{"compound": "Sc3RuIr2Pb3", "space_group": "#189", "method": "MS-PBEl", "remark": "doubtful: it includes the strain energy of another functional's geometry", "formation energy per atom [eV per atom]": -0.5}
{"compound": "Mg2HgZnTe4", "space_group": "#6", "method": "r2SCAN meta-GGA", "formation energy per atom [eV per atom]": -0.7}